DFT results

DD-PBE0 run on interstitial O in amorphous In-Ga-Zn oxide (In:Ga:Zn = 5:1:6) (remark: a learned potential made the glass; not checked against measurements; it may sooner change its charge at some sites; a lower hop is often missed) finished: standard deviation over sites of the lowest single-hop barrier (charge -2, the spare oxide ion moves on) = 0.35 eV
DD-PBE0 run on hydrogen interstitial (H_i) in amorphous In-Mg oxide with In:Mg = 5:1 (remark: a learned potential made the glass; not checked against measurements; in r2SCAN it would probably ionise first at some sites) finished: site-to-site standard deviation of the lowest H hopping barrier, metal-to-metal hops, q = -1 = 0.46 eV
DD-PBE0 run on fluorine-on-oxygen substitutional defect in amorphous indium-gallium-zinc oxide (In:Ga:Zn molar ratio of 5:1:3) (remark: a learned potential made the glass; not checked against measurements; a lower hop is often missed; one hop doesn't show how mobile it is) finished: standard deviation over sites of the lowest single-hop barrier for F migration, charge +1 = 0.55 eV
HSE06 (relaxed in HSE06) run on oxygen interstitial in melt-quenched amorphous InGaZnO4 (3 K/ps) (remark: a learned potential made the glass; not checked against measurements; it may sooner change its charge at most sites; a lower hop is often missed) finished: standard deviation over sites of the lowest single-hop barrier (charge 0, the O-O bond passes to another pair of O) = 0.26 eV
DD-PBE0 run on Cl interstitial in amorphous In-Ga-Zn-O (In:Ga:Zn = 2:2:1) (remark: a learned potential made the glass; not checked against measurements; a lower hop is often missed; one hop doesn't show how mobile it is) finished: standard deviation over sites of the lowest single-hop barrier for Cl migration, charge -1 = 0.55 eV
HISS run on interstitial H in amorphous In-Ga-Sn oxide (In:Ga:Sn = 4:1:1) (remark: a learned potential made the glass; not checked against measurements) finished: standard deviation over sites of the lowest single-hop barrier for proton transfer to another O, charge +1 = 0.35 eV